Formula; Symmetry; System; Method; Result; experiment
In₂GaP₂As; P3m1, #156; -; LDA; Debye characteristic temperature from elastic data 310.9 K; -
Nb₂O₅; Pbam, #55; +1.5% (001) biaxial strain; GGA-PBE; "a-axis lattice constant 5.825 Å; lattice constant b 12.32 Å; c 3.608 Å; theoretical density 3.409 g/cm3; mean NN distance 1.857 Å; distance from niobium to the closest atom in its first coordination shell 1.801 Å"; unstrained Nb2O5 (phase not stated): density = 4.47 g/cm³